Calculated properties

A slab model of the (11-20) surface of MgSiAs2 (about 10 Å thick (on the ordered crystal's own axes), with Sb for the outermost As) was studied in GGA-PBEsol, where its theoretical band-gap energy equals 0.31 eV.